Computed values

According to r2SCAN+rVV10 with HSE06 band edges, a substitutional zinc impurity at the molybdenum site (Zn_Mo) in molybdenite (MoS₂) (P6₃/mmc, #194) (defect formation energy minimized over growth conditions) (remark: further charges may be stable) has an E_form (EF at midgap) of 3.95 eV.
At the r2SCAN+rVV10 level, a (100)-oriented surface of BiSbTe₃ (P2₁/m, #11) (terminated by Te over SbTe, from the bulk band edges) shows an electron affinity of 4.47 eV.
According to HSE06, an oxygen self-interstitial (Oᵢ) in X1-Lu₂SiO₅ (remark: further charges may be stable) has a (0/2-) level relative to the valence band maximum of 2.53 eV and a (0/2-) level's depth below the conduction band minimum of 3.82 eV.
At the r²SCAN level, a (100)-oriented surface of GdMn₄Al₈ (I4/mmm, #139) (terminated by Al over Al and 4 Mn) shows a workfunction of 4.37 eV.